Task: estimate the GW (G0W0@r2SCAN) result for PbBiO(PO4) (P-1).
Answer: theoretical band gap 5.41 eV

Q: What does DFT-HSE06 give for Ba₄MnTaO₈ (Cmmm)?
A: The theoretical band gap is 2.67 eV.

Q: What does DFT-HSE06 give for Cs₃PdCl₇ (P4/mbm)?
A: The theoretical band gap is 2.19 eV.

Q: What does DFT-HSE06 give for MgAl2Te2Se2 (P1)?
A: The theoretical band gap is 3.07 eV.

Task: estimate the DFT-HSE06 result for Sr₂CaBiO₆ (P2₁/c).
Answer: theoretical band gap 0.19 eV

Q: What does DFT-HSE06 give for AuCrSe₄ (P2/m)?
A: The theoretical band gap is 0.61 eV.

Q: What does r2SCAN+rVV10 give for CsRb₂TlCl₄ (P2/m)?
A: The theoretical band gap is 4.47 eV.

Q: What does DFT-HSE06 give for Ba₂(CN₂)F₂ (P3̄m1)?
A: The theoretical band gap is 4.70 eV.